Calculated properties

Task: estimate the HSE06 result for Na2Mg3F8 [R-3m].
Answer: computed band gap 9.1 eV